Crystal & Case & Method & Remark & Zinc-67 quadrupolar coupling C_Q [MHz] \\
\hline
InGaZnO$_4$ (amorphous, low density, 5.24 g/cm³) & Zn atom (bonded to 4 O at 1.92 to 2.09 Å), melt-quench model no. 1, without defects & r²SCAN with semicore states & such values missed their lab check; a learned potential made the glass & 31.2 \\